DFT results

PBEsol ΔSCF on HSE06 geometries predicts that a Si atom (bonded to 4 O at 1.58 to 1.69 Å; 3.2 Å from the defect's centre; 1.0 Å into the amorphous SiO2 from the interface) at an O vacancy with added Cl (charge +3; 0.5 Å into the amorphous SiO2 from the interface) in a stack of o-Hf0.5Zr0.5O2(100)/a-SiO2 heterostructure (remark: atoms' shifts narrowly missed their lab check; one small model of the interface; the alloy is an ordered stand-in; the frozen core made Si's shifts 12% too large in test molecules) has a Si 2p core-level shift with respect to the mean binding energy in the interior of a-SiO2 without the defect of 0.92 eV, an initial-state contribution to the Si 2p core-level shift relative to the mean line position inside defect-free amorphous SiO2 of 1.44 eV and a final-state contribution to the Si 2p core-level shift relative to the mean line inside defect-free amorphous SiO2 of -0.52 eV.

r2SCAN ΔSCF on HSE06 geometries gives a Si atom (bonded to 3 O at 1.61 to 1.62 Å and 1 Cl at 2.00 Å; bonded to the added Cl; 5.6 Å into the amorphous SiO2 from the other interface) at a Si dangling bond (backed by three O) with added Cl (charge 0; 5.7 Å into the amorphous SiO2 from the interface) in a stack of nitrided SiO2 layer on (001)-oriented Si (remark: atoms' shifts narrowly missed their lab check; one small model of the interface; the frozen core made Si's shifts 12% too large in test molecules) a ΔBE (Si 2p, same atom, with defect minus without) of 0.75 eV.

PBEsol ΔSCF on r2SCAN geometries gives Cd(In)–Si(In) in zinc-blende indium(III) phosphide (charge 0, atom: Si with 4 P at 2.26 to 2.30 Å, part of the defect) (remark: such values missed their lab check; one k-point can split like atoms by about 0.3 eV; the frozen core may make Si's shifts 10 to 20% too large) a Si 2p BE shift referenced to the silicon-on-indium defect with charge +1 of -0.28 eV.

HSE06 ΔSCF on r2SCAN geometries predicts that N(C)–O(C) in 4H-carborundum [P6_3mc] (4H polytype, charge -1, on the C site with 4 Si at 1.89 Å and the C site with 4 Si at 1.88 to 1.90 Å, atom: Si with 1 O at 1.64 Å, 2 C at 1.87 to 1.89 Å and 2 Si at 2.34 to 2.64 Å, 1.6 Å from the defect) (remark: such values missed their lab check; the frozen core may make Si's shifts 10 to 20% too large) has a Si 2p XPS chemical shift vs. the equivalent site in the defect-free crystal of -0.83 eV and a Si 2p core-level shift with respect to the site-averaged pristine bulk value of -0.85 eV.

HSE06 ΔSCF predicts that a Si atom (bonded to 3 O at 1.60 to 1.63 Å and 1 Si at 2.37 Å; 1.3 Å from the defect's centre; 4.0 Å into the amorphous SiO2 from the interface) at an O vacancy (charge 0; 4.6 Å into the amorphous SiO2 from the interface) in a stack of m-HfO2(001) on a-SiO2 (remark: atoms' shifts narrowly missed their lab check; one small model of the interface; the frozen core made Si's shifts 12% too large in test molecules) has a Si 2p core-level shift with respect to the mean binding energy in the interior of a-SiO2 without the defect of -1.20 eV.

PBEsol ΔSCF on HSE06 geometries predicts that an added Si atom (bonded to 2 O at 1.60 to 1.77 Å and 2 C at 1.71 to 1.89 Å; 0.3 Å into the 4H-SiC from the interface) at Si on C's site (charge +2; 0.3 Å into the 4H-SiC from the interface) in a stack of 4H-SiC(11-20)/SiO2 interface structure (remark: atoms' shifts narrowly missed their lab check; one small model of the interface; includes a wider rearrangement of the stack; atoms move off their sites; the frozen core made Si's shifts 12% too large in test molecules) has a Si 2p CLS vs. the mean BE inside defect-free 4H-SiC of 1.45 eV, a Si 2p initial-state shift with respect to the average binding energy in the interior of the 4H-SiC without the defect of 1.10 eV and a core-hole screening component of the silicon 2p XPS shift from the mean peak position inside the 4H-SiC without the defect of 0.35 eV.

PBEsol ΔSCF on HSE06 geometries gives a Si atom (bonded to 1 O at 1.65 Å, 2 Si at 2.32 to 2.35 Å and 1 Sb at 2.63 Å; bonded to the added Sb; 0.6 Å into the Si0.75Ge0.25 from the Si0.75Ge0.25/SiO2 interface at the channel's lower face) at a Si dangling bond (backed by two Ge and one Si) with Sb in place of the Si (charge 0; 0.2 Å into the Si0.75Ge0.25 from the Si0.75Ge0.25/SiO2 interface at the channel's lower face) in a stack of HfO2/SiO2 on Si0.75Ge0.25(001) pseudomorphically strained to Si (remark: atoms' shifts narrowly missed their lab check; one small model of the interface; the alloy is an ordered stand-in; the frozen core made Si's shifts 12% too large in test molecules) a ΔBE (Si 2p, same atom, with defect minus without) of -0.01 eV, a Si 2p ΔBE, initial-state part (with defect minus without, same atom) of 0.07 eV and a core-hole screening contribution to the Si 2p shift with respect to the same atom in the absence of the defect of -0.08 eV.

r2SCAN ΔSCF on HSE06 geometries predicts that a Si atom (bonded to 3 N at 1.82 to 1.93 Å; 5.5 Å from the defect's centre; 2.1 Å into the amorphous Si3N4 from the interface) at a Si dangling bond (backed by three N) with Al in place of the Si (charge -3; spin moment 1 μB; 2.1 Å into the amorphous Si3N4 from the interface) in a stack of SiO2-on-Si3N4 structure (remark: atoms' shifts narrowly missed their lab check; one small model of the interface; the mean of any spin-split line; the frozen core made Si's shifts 12% too large in test molecules) has a Si 2p core-level shift with respect to the mean binding energy in the interior of a-Si3N4 without the defect of -3.08 eV.

HSE06 ΔSCF predicts that a Si atom (bonded to 1 O at 1.61 Å and 3 Si at 2.32 to 2.33 Å; bonded to the added O; 5.6 Å into the Si from the Si/SiO2 interface at the channel's upper face) at interstitial O (charge 0; 6.5 Å into the Si from the Si/SiO2 interface at the channel's upper face) in a stack of HfO2/SiO2 on Si(001) (remark: atoms' shifts narrowly missed their lab check; one small model of the interface; the frozen core made Si's shifts 12% too large in test molecules) has a ΔBE (Si 2p, same atom, with defect minus without) of 0.54 eV.